PBE+D3(BJ) gives Hf1 Sn1 Te4 (P2/m, #10) a calculated band-gap energy of 0.00 eV.